1. single Ge atom adsorbed on a suspended 2H-MoTe2 monolayer: r2SCAN+rVV10 (remark: such values missed their lab check) (0/-) defect level above the top of the valence band 1.41 eV, (0/-) defect level below the bottom of the conduction band -0.24 eV, vacuum-aligned ε(0/-1) -3.66 eV
2. Al3 In1 P4 (P-43m), substitutional lanthanum on the indium site (LaIn), alloy with an ordered atomic arrangement: HSE06 (remark: a charge may not be stable) highest stable charge state 1 e, lowest value of q among the stable charge states 0.00 e
3. single Zn atom on freestanding 1H-MoTe2 monolayer with an Te divacancy formed by removing the top and bottom Te atoms of one column, at its most stable site: r2SCAN+rVV10 (remark: at its deepest site the atom has taken the place of one Mo, which it pushed off) absolute out-of-plane displacement from the sheet mid-plane 0.04 Å, Bader charge of Zn 0.13 e, Hirshfeld moment on Zn 0.00 Bohr magnetons, total magnetisation 0.0 Bohr magnetons, nearest-neighbour Zn–Mo distance 2.66 Å
4. C in an interstitial site at the N-terminated wurtzite-AlN(000-1)/Al3Sc(111) coincidence interface, one solute atom per 1.16 nm², with AlN strained 3.2% and 3.2% to fit a 4:13 surface-cell match at 13.9° rotation: r²SCAN (remark: this method missed its lab check; an idealized interface, with no sites tried inside the AlN; the conductor would break within itself first; the fracture surfaces are metastable) Rice-Wang ΔW_sep per solute, solute retained on the cleaved Al3Sc surface (< 0 embrittling) 0.41 eV, segregation-induced change in W_sep per unit area (solute staying on the Al3Sc fracture surface) 0.06 J/m²
5. added Pd atom in a-HfO2, energetically preferred site of each cell, arithmetic mean over cells: r2SCAN+rVV10 on r2SCAN geometries (remark: not checked against measurements; a learned potential made the glass; an electronic state is unsure) (0/-) defect level above the top of the valence band 3.82 eV
6. the aqueous cleavage of the Si-O bond of Si(OH)3-OSi(OSiH3)3 (a cluster model of SiO2) by H3PO4, 3 further explicit waters, etchant at 1 mol/L, associative path: ωB97M-V/C-PCM//B3LYP-D4 (remark: this method missed its lab check) Gibbs energy of activation at 25 °C taken as the largest increase from the reactants or any preceding minimum 62.4 kJ mol⁻¹, base-10 logarithm of the per-bond Eyring rate in s⁻¹ at 25 °C and an etchant concentration of 1 mol L⁻¹ 1.9
7. diamond(111), with one H on each top C atom, after adsorbing 18.3 O per nm², removal of one surface atom as C(g), 0.88 nm² cell: RPBE//r2SCAN+rVV10 (remark: not checked against measurements; an upper bound) ΔE_rem (minimum over sites found, any ligands supplied by the surface) 10.79 eV
8. Si(100)-(2×1) slab fully F-capped at the dimers, one F per dimer atom, etch step (*Ge)2(*SiF)SiF + F(g) → (*Ge)(*SiF)SiF2 + *Ge• (F• breaking the Si-Ge back bond, from the Si side; Ge in place of two of the site's Si neighbours), cell area 1.18 nm²: r2SCAN+rVV10 (remark: this method missed its lab check on barriers; no saddle was found; semilocal DFT tends to lower or remove radicals' barriers) Ea from the initial state of the path 0.00 eV
9. pristine NiSi(010) in the Pnma setting with b as the smallest lattice parameter, O atom (bonded to H and Si, and to Si of the surface) of intact adsorbed SiMe3(OH), areal coverage of 0.89 per square nanometer: PBEsol ΔSCF on r2SCAN+rVV10 geometries (remark: not checked against measurements; the thin slab distorts; the surface is metastable, as it has a lower form) core-level O 1s binding-energy shift (relative to O bonded to H and Si in gaseous SiMe3(OH), after adding the adsorbate-free surface's work function) 0.02 eV
10. hydroxylated α-Al2O3(0001), with 15.3 bridging OH per nm², gain peak (mostly the O-H stretch of hydrogen-bonded OH bonded to two Al and Ru; the higher in wavenumber of 2 such) in the infrared difference spectrum (after less before, reacting groups only, field normal to the surface, 20 cm-1 line width) of the step O-H* + Ru(EtCp)2 → O-Ru(EtCp)* + EtCpH, 1.4 nm² cell: r2SCAN+rVV10 (remark: not checked against measurements; the product may have lower forms) IR intensity increase ΔI per cell, as one line of the same peak height 6.9 km/mol
11. α-cristobalite SiO2(101) with 4.9 single silanols per nm², band of the antisymmetric C-H stretch of CH3 bonded to C (4 modes per cell) at the reacting site after the step O-SiMe3* + AlMe2(OiPr) → O-AlMe(OiPr)* + SiMe4 (earlier: SiMe3(NMe2) binds at O-H and loses NMe2 as HNMe2), 1.6 nm² cell: r2SCAN+rVV10 (remark: such values missed their lab check in r2SCAN+rVV10; the product may have lower forms) lowest harmonic frequency in the band 3092 1/cm, ν̃_harm of the band's highest-wavenumber component 3102 1/cm
12. wurtzite GaN (P63mc), Mg on Ga's site next to interstitial F, charge 0, Cs symmetry: RPBE at r2SCAN's lattice fluorine–nitrogen bond distance in the defect center 1.519 Å, magnesium–fluorine bond distance in the defect center 1.879 Å